| Formula | Space group | System | Method | Remark | Result |
|---|---|---|---|---|---|
| wurtzite AlN | P6_3mc, hexagonal | Li_{Al} center, charge -1, spin 1/2, about C3v symmetry, nucleus: N with 3 Al at 1.82 to 1.85 Å and 1 Li at 1.95 Å, 3.34 Å from the atom with the most spin, mean of 3 alike | PBEsol on HSE06 geometries | - | isotropic ¹⁴N hyperfine coupling a 2.58 MHz; axial ¹⁴N hyperfine coupling b (A∥ = a + 2b) 3.13 MHz; net spin on the atom (in its Voronoi cell) 0.064 electrons |
| reaction RhCp(CO)2* → Rh(cyclo[CCHCHCHCH])(CO)2* + H* on Rh(111) precovered with 5.7 CO per nm² | - | 1.57 nm² surface supercell | r2SCAN+rVV10//rev-vdW-DF2 | the same calculation in rev-vdW-DF2 missed its lab check on clean surfaces' barriers; a ligand is bound by another atom than usual; an adsorbate's ring lies on the surface, and has nearly left its metal; the barrier may be too high, as the path starts above the reactants' lowest state; the slab's lower magnetic state isn't used | reverse activation barrier from the separately adsorbed products 1.47 eV |
| zinc-blende GaAs | - | Ta_{Ga} center, charge state +2, free-carrier scattering neglected, defect concentration 1 × 10²⁰ cm⁻³ | r2SCAN + T-matrix and Boltzmann transport | this method missed its lab check on dopants that give free carriers; the defect's scattering is probably a little low | lattice thermal conductivity at 200 K 27.7 W/(m K); lattice thermal conductivity at 400 K 16.8 W/(m K); lattice thermal conductivity at 600 K 12.2 W/(m K) |
| diamond-cubic Ge | - | C_{Ge}-C_{Ge} pair, spin state with total moment 0 μB for defect charge 0 and 1 μB for defect charge -1 | DFT-HSE06 | a lower electronic state was found; the pair isn't bound at some charges; one vibration describes it poorly; from an extrapolated curve; such barriers missed their lab check, and real ones can be far lower | classical capture barrier from the configuration-coordinate curves (electron capture at charge 0) 0.48 eV; Marcus capture barrier (electron capture at charge 0) 0.12 eV; Marcus capture barrier (hole capture at charge -1) 0.02 eV |
| SiO2 on (11-20)-oriented SiC (4H polytype) | - | C atom (bonded to 3 Si at 1.78 to 1.81 Å; 2.0 Å from the defect's centre; 5.4 Å into the 4H-SiC from the interface) at a Si vacancy (charge -2; spin moment 2 μB; 3.8 Å into the 4H-SiC from the interface) in a stack | r2SCAN ΔSCF on HSE06 geometries | atoms' shifts narrowly missed their lab check; one small model of the interface; the mean of any spin-split line | core-level C 1s binding-energy shift (relative to the mean line inside the 4H-SiC without the defect) -2.54 eV |
| elementary step MoBr* → Mo* + Br* over the silicon-terminated (10-11) facet of hexagonal MoSi2 | - | - | optB88-vdW//rev-vdW-DF2 | the same calculation in rev-vdW-DF2 missed its lab check; no saddle, and the path may rise further | energy of the proposed path's top above the adsorbed reactant 0.72 eV |
| SiH3Cl on Co/Si-terminated CoSi(100) with 8.5 preadsorbed Cl atoms/nm² | - | 1.17 nm² surface supercell | rev-vdW-DF2 | the surface itself rearranges; an adsorbed state may be short-lived | Si-H bond length within the adsorbate 1.49 Å; Si-Cl bond length within the adsorbate 2.08 Å |
| antipolar Pbca phase of HfO2 with Ba substituted on 6.25% of the cation sites and 3.12% of the O sites vacant for charge compensation | - | lattice-matched to the polar phase's (001) plane under 0% biaxial strain, own minimum-energy orientation, cation disorder from a single Hf30Ba2O62 SQS | HSE06 on r2SCAN+rVV10 geometries | not checked against measurements | energy relative to the polar Pca21 film -24.0 meV per formula unit |
| the gas-phase dissociation SeMe(NEt2)⁻ (in loosely held pieces) → Se(NEt2) + CH3⁻ | - | - | ωB97M-V//ωB97X-D3(BJ) | not checked against measurements | dissociation energy at 0 K 2.31 eV |
| transition state of the gas-phase ligand exchange Co(acac)2 + SiH2I2 → Co(acac)I + SiH2IOC(CH3)(CHC(CH3)(O)) | - | quartet path, step 2 of 2; acac: acetylacetonate | ωB97X-D3(BJ) | - | Co-O distance (bond that the reaction breaks) 1.99 Å; Co-O Mayer bond order (bond that the reaction breaks) 0.55; Si-I distance (bond that the reaction breaks) 2.71 Å; Si-I Mayer bond order (bond that the reaction breaks) 0.70; Co-I distance (bond that the reaction forms) 2.63 Å; Co-I Mayer bond order (bond that the reaction forms) 0.58 |
| amorphous multicomponent oxide with In, Ga and Zn cations in a mole ratio of 1:1:2 | - | O atom (neighbours Ga at 1.81 Å (which has 4 O), Ga at 1.89 Å (4 O), Zn at 1.95 Å (4 O); 3.24 Å from the defect) at an O vacancy with one H 2.4 Å away (charge -1; as H on metal; the missing O was bonded to 1 In, 1 Ga and 2 Zn; the metals nearest to the vacant site are Zn at 1.5 Å, Zn at 1.6 Å, In at 2.0 Å, Ga at 3.0 Å and Ga at 3.6 Å) | r2SCAN ΔSCF | not checked against measurements; a learned potential made the glass; it may ionize in a larger cell; metals trap two of the electrons, and in HSE06 such forms are almost never as stable as charge +1; includes a lasting rearrangement of the glass; without the cell's charged background, about 0.2 eV higher per unit of positive charge | core-level O 1s binding-energy shift (relative to its element's mean in the defect-free film) 0.18 eV |
| the reaction Si2Cl6* → SiCl2SiCl3* + Cl* on Si-terminated PtSi(011) (axes b < a < c) precovered with 17.7 Pt per nm² | - | 1.58 nm² cell | rev-vdW-DF2 | - | Si-Cl distance in the transition state (breaking bond) 2.12 Å; magnitude of the transition state's imaginary frequency (rigid slab) 41 cm-1; net Bader charge on the adsorbate in the transition state 0.07 e; zero-point correction to the forward barrier -0.01 eV |
| Ti2CN | I4_1/amd, tetragonal | Pd diffusion via vacancies, alloy with ordered site occupancy, diffusing atom at a Ti lattice site, forming a pair with a missing Ti atom | optB86b-vdW on r2SCAN geometries | the same calculation in r2SCAN missed its lab check | activation energy of diffusion at a fixed vacancy concentration 3.50 eV |
| amorphous-phase Ga2O3 | - | Ga atom (bonded to 4 O; 3.38 Å from the defect) at an O vacancy (charge 0; the missing O was bonded to 3 Ga; nearest metals Ga at 1.4 Å, Ga at 1.7 Å, Ga at 2.3 Å, Ga at 3.3 Å and Ga at 3.4 Å) | DFT-r2SCAN | such values missed their lab check; a learned potential made the glass; includes a lasting rearrangement of the glass; the sign means little, as η is near 1 | quadrupole coupling C_Q of ⁷¹Ga 20.1 MHz; field-gradient asymmetry η 0.96 |
| HfO2 | Pca21 | Sc on Hf's site next to Ti on Hf's site, charge 0, spin 1/2, about C1 symmetry, nucleus: O with 3 Hf at 2.02 to 2.20 Å, 2.59 Å from the atom with the most spin | DFT-HSE06 | a lower, rearranged state exists; the electron may be partly the host's own | principal ¹⁷O hyperfine value (smallest in size) -0.64 MHz; principal ¹⁷O hyperfine value (middle in size) -0.84 MHz; principal ¹⁷O hyperfine value (largest in size) -35.8 MHz; core-polarization part of the isotropic ¹⁷O hyperfine coupling 9.72 MHz |
| reaction W(C6H6)2* → W(cyclo[CCHCHCHCHCH])(C6H6)* + H* on W(110) | - | - | harmonic transition-state theory on optB88-vdW//rev-vdW-DF2 | the same calculation in rev-vdW-DF2 missed its lab check on barriers | log10 of the forward rate constant in s⁻¹ (200 °C) 6.7; log10 of the forward rate constant in s⁻¹ (300 °C) 7.7; log10 of the forward rate constant in s⁻¹ (400 °C) 8.4; log10 of the reaction probability per collision from the gas (300 °C) 0.0 |
| H adatom on Ir(211) precovered with 9.1 O atoms per nm² | - | 1.09 nm² surface supercell | r2SCAN+rVV10//rev-vdW-DF2 | the same calculation in rev-vdW-DF2 missed its lab check on clean surfaces; the layer rearranges into a lower form than its reference; the search may have missed a lower arrangement of the layer | formation energy (against H2(g)) -0.62 eV; change in adsorption energy from the clean surface (positive if weaker) 0.30 eV |
| MgO | Fm-3m | Sb on Mg's site, charge -1, no free-carrier scattering | r2SCAN + T-matrix and Boltzmann transport | this method missed its lab check on dopants that give free carriers; the defect's scattering is probably a little low; may not be converged in the phonon mesh | threshold defect concentration (lowering the lattice thermal conductivity at 300 K by 10%) 4.3e+18 cm⁻³; threshold defect concentration (lowering the lattice thermal conductivity at 300 K by 50%) 7.9e+19 cm⁻³ |
| Al8SbAs7 | F-43m, cubic | Ag_{Al} center, ordered-alloy host, Wyckoff position 16e, coordinated by 4 As atoms (mean bond length 2.48 Å), growth limit most favourable to the defect, Δμ(Ag) = 0 eV, Δμ(Al) = -0.54 eV vs. the elemental phases | r2SCAN with HSE06 band edges + a polaron self-interaction correction | not checked against measurements | formation energy with Fermi level at valence band top (charge -1) 2.93 eV; formation energy with Fermi level in mid gap 2.11 eV |
| monoclinic ZrO2 | P21/c | Nb on Zr's site next to Si on Zr's site, charge 0, spin 1/2, about C1 symmetry, nucleus: Zr with 7 O at 2.03 to 2.31 Å, 3.94 Å from the atom with the most spin | DFT-HSE06 | hardly checked against measurements for such a metal; the isotropic part lacks core polarization | axial ⁹¹Zr hyperfine coupling b (A∥ = a + 2b) -0.58 MHz |
| O atom in an interstitial position near the boundary between orthorhombic Hf0.5Zr0.5O2(100) and amorphous SiO2 | - | 1.2 Å into the amorphous SiO2 from interface 1, bonded to 1 O + 1 Si at charge +2, bonded to 1 Hf + 1 Si at charge -2, Fermi level at the VBM of orthorhombic Hf0.5Zr0.5O2, against O2 molecules | HISS | one site in one model; includes a wider rearrangement of the stack; the defect moves or rebonds away from this site; not checked against measurements | formation energy (charge +2) -2.57 eV |
| HfF2* + H* → HfF* + HF* on the Si-terminated HfSi(210) surface (b < c < a) | - | - | optB88-vdW//rev-vdW-DF2 | the same calculation in rev-vdW-DF2 missed its lab check | activation barrier from the separately adsorbed reactants 2.67 eV |
| beta-Si3N4 (0001) (clean surface) | - | C atom (bonded to 2 O, and to N of the surface) of intact adsorbed CO2, surface concentration Γ = 0.67 nm⁻² | r2SCAN on r2SCAN+rVV10 geometries | the surface is metastable, as it has a lower form; less sure, as electrons probably drifted into a level that the hole pulls down | Bader charge of C (with the core hole, counting its charge) 0.65 e; adsorbate's gain of Bader electrons with the core hole (which overstates the charge transfer) 1.26 |
| (2×2)-O/Ru(0001), 0.25 ML in hcp hollow sites | - | band of the Zn-C stretch of CH2 bonded to C and Zn (one mode per cell) at the reacting site after the step ZnEt2 → ZnEt* + Et*, 1.0 nm² supercell | rev-vdW-DF2 | not checked against measurements; the product may have lower forms | infrared intensity (per cell, field normal to the surface) 4.2 km/mol |